SrFe₂O₄ [P2₁/m]
functional: r²SCAN+U shifted to the HSE06 gap
refractive index n for 589 nm light polarised normal to (001): 2.11
refractive index along the a axis at 589 nm: 2.20
refractive index nb at 589 nm: 2.24

LaRhGeF [P4/nmm]
functional: r²SCAN
reflectivity at 450 nm: 42 %
reflectivity at 550 nm: 47 %
reflectivity at 633 nm: 49 %
reflectivity at 650 nm: 50 %

Ca₃Zn₂ [P4₂/mnm]
functional: r²SCAN
Zn 3d electron count per atom (filled states): 10
zinc 3d band centre (filled states only, Fermi level at zero): -7.19 eV

La₂Ni₄CuGa₃ [P4̄m2]
functional: r²SCAN
formation energy: -0.5 eV atom⁻¹

RbBa₄Sb₃O [I4/mcm]
functional: r²SCAN+rVV10
hull distance: 0.0 meV atom⁻¹
crystal binding energy relative to isolated atoms: 3.90 eV atom⁻¹
D_calc: 5.11 g/cm^3
DFT+SOC formation energy: -1.568 eV atom⁻¹

C₂₄H₂₂Br₆N₄O₂Pt [P1̄]
functional: r²SCAN+rVV10
second-order elastic constant C45: -2.3 GPa
second-order elastic constant C46: 3.2 GPa
second-order elastic constant C56: -2.4 GPa

RbNiFeF₆ [P312]
functional: r²SCAN+U
Ni quadrupolar coupling constant CQ (absolute value): 2.87 MHz
highest ν_NQR(Ni): 1.43 MHz
electric field gradient Vzz at Fe: 1.18 ×10²¹ V/m²
Fe quadrupolar asymmetry parameter ηQ: 0.00
electric field gradient Vzz at F: -5.94 ×10²¹ V/m²
F quadrupolar asymmetry parameter ηQ: 0.94

YNi2GaSi [P4/nmm]
functional: r²SCAN
Y 4d electron count per atom (filled states): 2.1
yttrium 4d band centre (filled states only, Fermi level at zero): -2.68 eV
Ni 3d electron count per atom (filled states): 8.9
nickel 3d band centre (filled states only, Fermi level at zero): -2.14 eV
Ga 4s electron count per atom (filled states): 1.1
gallium 4s band centre (filled states only, Fermi level at zero): -6.76 eV

Ba₂MnHfO₆ [Fm3̄m]
functional: r²SCAN+U
volume per atom: 13 A^3/atom

Tl₂Al₂Sb₂O₇ [P3̄m1]
functional: r²SCAN
volume per atom: 18 A^3/atom

Sc₅Ni₂Pd [I4/mcm]
functional: r²SCAN
volume per atom: 19 A^3/atom

RbKBi₂S₄ [C2]
functional: r²SCAN shifted to the HSE06 gap + SOC
calculated absorption onset relative to the band gap: 0.28 eV
threshold energy for direct absorption of 10 per micrometer: 2.57 eV
direct absorption coefficient at 589 nm: 0.53 per μm
theoretical maximum power conversion efficiency of a 0.5 μm thick solar cell from direct absorption: 17.8 %

Cs₂KLaF₆ [P2₁/c]
functional: r²SCAN
nearest-neighbour La–F distance: 2.33 angstrom
nearest-neighbour K–F distance: 2.61 angstrom
nearest-neighbour Cs–F distance: 3.01 angstrom

Mg2Ru5SiP2 [P4/mbm]
functional: r²SCAN
electric field gradient Vzz at Mg: 0.96 ×10²¹ V/m²
Mg quadrupolar asymmetry parameter ηQ: 0.31
Mg quadrupolar coupling constant CQ (absolute value): 4.63 MHz
highest ν_NQR(Mg): 1.36 MHz
electric field gradient Vzz at Si: 3.64 ×10²¹ V/m²
Si quadrupolar asymmetry parameter ηQ: 0.00

Y₃Pt₈Zn [R3m]
functional: r²SCAN
density of states at the Fermi level with spin-orbit coupling: 0.48 per eV per atom
cohesive energy including spin-orbit coupling: 5.57 eV atom⁻¹

La7Fe2Bi3 [Cmmm]
functional: r²SCAN+rVV10
nearest-neighbour La–Fe distance: 2.48 angstrom
nearest-neighbour La–Bi distance: 3.52 angstrom